Simulation summary

DFT-r2SCAN gives WPd12In3 (P4/mmm) a formation energy of -0.38 eV per atom.
DFT-r2SCAN predicts that CaPtF5 (#15) has a nearest neighbours (Pt–F) of 1.96 Å and a nearest neighbours (Ca–F) of 2.20 Å.
r2SCAN+rVV10 shifted to the HSE06 gap gives C16H13Br4N (#2) a refractive index at 589 nm (at 37° from a) of 1.60, a refractive index at 589 nm (at 31° from b) of 1.98 and a refractive index at 589 nm (at 38° from c) of 2.27.
r2SCAN+rVV10 shifted to the HSE06 gap predicts that BaAg2SiSe3S (#8) has a refractive index at 589 nm (at 5° from a) of 2.54, a refractive index at 589 nm (nearly perpendicular to the ab plane) of 2.76 and a refractive index at 589 nm (along b) of 2.78.
r2SCAN+U predicts that Mn(SeO3)2 (P21/c) has a mean Bader charge (Mn) of 2.05 e, a mean Bader charge (Se) of 2.13 e and a mean Bader charge (O) of -1.05 e.
DFT-r2SCAN gives Pu (#194) a states at the Fermi level of 2.16 per eV per atom.
r2SCAN+U+rVV10 predicts that RbTl2VI6 (R3) has a mean spins with what they induce (V) of 2 μB.
r2SCAN + SOC predicts that FrSr2Ta3O10 (#123) has a valence spin splitting of 0.00 meV, a valence spin splitting coefficient α of 0.00 eV Å, a conduction spin splitting of 0.00 meV and a conduction spin splitting coefficient α of 0.00 eV Å.
DFT-r2SCAN predicts that Pd4Pt5Ag2 (#12) has an electrons per atom (filled shells, Pd 4d) of 9.3, a band centre from the Fermi level (filled shells, Pd 4d) of -2.40 eV, an electrons per atom (filled shells, Pt 5d) of 9.0, a band centre from the Fermi level (filled shells, Pt 5d) of -3.13 eV, an electrons per atom (filled shells, Ag 4d) of 9.8 and a band centre from the Fermi level (filled shells, Ag 4d) of -4.18 eV.
DFT-HSE06 gives GaGeAsSe (#156) a calculated least direct gap of 1.15 eV and a calculated band gap with spin-orbit coupling of 1.12 eV.
r2SCAN+rVV10 shifted to the HSE06 gap gives Tl2BeSnSe4 (I-4) a calculated onset above band gap of 0.52 eV, an onset of direct absorption at 10 per μm of 2.58 eV, a direct absorption at 589 nm of 0.00 per μm and an efficiency of an ideal solar cell 0.5 μm thick by direct absorption of 9.7 %.
DFT-r2SCAN gives Hf6ON2 (#162) a reflectance (450 nm) of 41 %, a reflectance (550 nm) of 45 %, a reflectance (633 nm) of 41 % and a reflectance (650 nm) of 39 %.